Within PET-OMat-S (machine-learned potential), tetragonal RhCu5 in P4/mmm is found to have an average volume per atom of 12.3 Å^3/atom.